Computed values

compound  case  theory  remark  quadrupole interaction constant C_Q of the ⁷¹Ga nucleus [MHz]
non-crystalline Ga2O3  Ga atom (bonded to 5 O; 3.23 Å from the defect) at an O vacancy (charge +2; the missing O was bonded to 3 Ga; nearest metals Ga at 2.1 Å, Ga at 2.1 Å, Ga at 2.2 Å, Ga at 3.1 Å and Ga at 3.1 Å)  LAK on r2SCAN geometries  such values missed their lab check; a learned potential made the glass  14.8